DFT results

Calculations on the asymmetric 81° grain boundary (5 -2 2)/(-9 5 -6) in L10 TiAl with RPBE (remark: not checked against measurements; sensitive to the k-points) yield a GB energy of 0.96 J/m². Calculations on WF6 + SiH4 → W(SiH3)F5 + HF (silylation, gas phase) with CCSD(T)//ωB97X-D3(BJ) (remark: not checked against measurements) yield an enthalpy of reaction at 298 K of 155.7 kJ mol⁻¹. Calculations on the reaction NH3(g) + CH3* → NH2* + CH4(g) (exchange with a surface group; the molecule's H atom bonds to the surface group's C atom, and the rest of the molecule stays on the surface) at a surface Ga atom on otherwise bare Al0.25Ga0.75N(10-10) (a neighbouring N bears H, 1.29 nm² cell) with RPBE//r²SCAN+rVV10 (remark: not checked against measurements; a higher saddle may lie on the way; one random arrangement of the alloy; the barrier may be largely the molecule's release from another site; the saddle covers only a later part of the step) yield an activation energy with respect to the adsorbed reactant of 1.48 eV, a TS energy vs. separated reactants of 0.48 eV and a reverse barrier from the adsorbed products of 0.74 eV. Calculations on the gas-phase dissociative electron attachment e⁻ + AsH2(NMe2) → AsH(NMe2)⁻ + H with r²SCAN-D4//ωB97X-D3(BJ) (remark: not checked against measurements) yield a thermochemical threshold at 0 K of 1.91 eV. Calculations on an F atom (bonded to C of the surface; accepting an H bond from O) of reacted F2 (split into F (on Si) and CH3F (with CH3 from the slab, with no bond to the surface)) on α-cristobalite SiO2(101) with 2.4 OSiMe3 and 2.4 OH per nm² (coverage 0.61 per nm²) with r²SCAN+rVV10 (remark: one of several forms of this termination; other products may be lower) yield a bond length between adsorbate F and surface C of 1.41 Å, an accepted H-bond length (H···acceptor, O donor) of 1.81 Å and a height along the surface normal, measured from the adsorbate-free slab's topmost heavy atom of -1.9 Å. Calculations on the gas-phase reaction ZnH(CF3) → Zn + CHF3 with ωB97M-V//PBE0-D3(BJ) (remark: not checked against measurements; the program warned about an electronic state) yield a single-step enthalpy barrier at 298 K of 319.5 kJ mol⁻¹, a one-step free-energy barrier, ΔG‡, at T = 298 K and p = 1 bar of 311 kJ mol⁻¹, a one-step free-energy barrier, ΔG‡, at T = 500 K and p = 1 bar of 307 kJ mol⁻¹ and a one-step free-energy barrier, ΔG‡, at T = 700 K and p = 1 bar of 304 kJ mol⁻¹. Calculations on a C atom (bonded to H, 2 C and Mg; one of 5 alike) of intact adsorbed MgCp2 on bare NiSi(010), in the setting Pnma, whose b is the shortest axis (coverage 0.89 per nm²) with PBEsol ΔSCF on r²SCAN+rVV10 geometries (remark: not checked against measurements; the thin slab distorts; the surface is metastable, as it has a lower form; partly dissociated, with a bond stretched by over 18%; at best metastable, as a reacted form is lower; a charge-transfer final state, so the main line may lie higher) yield a core-level C 1s binding-energy shift (relative to C bonded to H, 2 C and Mg in gaseous MgCp2, after adding the adsorbate-free surface's work function) of -0.93 eV. Calculations on a parallel-plate capacitor of wurtzite-type GaN(0001) with both Al(111) plates grounded (8 cation planes thick, fcc Al strained to fit the film, single domain, at the interface that the polarization points away from) with r²SCAN+rVV10 (remark: not checked against measurements; an electrode reconstructed; an interface reacted) yield an area-normalised count of contacts from film nitrogen to electrode aluminum of 41.8 per nm², a smallest interatomic separation between film-side N and electrode-side Al of 1.83 Å, an average contact length d_avg from nitrogen in the film to aluminum in the electrode of 1.90 Å, an area-normalised count of contacts from film gallium to electrode aluminum of 11.4 per nm², a smallest interatomic separation between film-side Ga and electrode-side Al of 2.49 Å and an average contact length d_avg from gallium in the film to aluminum in the electrode of 2.52 Å.